Computed values

Formula	Space group	Case	Functional	Result
CdNi2Br6	C2/m, #12	-	rev-vdW-DF2	computed band gap 0.69 eV
GaAlAsSb	Cm, #8	-	PBEsol	energy of formation -0.23 eV per atom
SnGeS4	P3m1, #156	neutral tin vacancy defect, 24 atoms per supercell	HSE06@PBE	computed widest gap near the Fermi level 0.842 eV; computed gap between filled and empty levels 0.842 eV
K4IBr2Cl	I4/mmm, #139	-	PBEsol	hole mass (harmonic mean over directions) 0.826 m_e; shear modulus (Hill average) 9.13 GPa; Young's modulus (Hill average) 23.37 GPa; highest zone-centre vibration of the computed cell 137.3 cm⁻¹; Poisson's ratio (Hill average) 0.280; longitudinal speed of sound in a polycrystal 3.080 km/s